Calculated properties

Task: estimate the MS2 result for Hf2Ta4SiGe3 (Amm2) (remark: doubtful: it includes the strain energy of another functional's geometry).
Answer: mixing energy relative to HfTa2Si2 and HfTa2Ge2 in the P4/mbm structure -0.171 meV/atom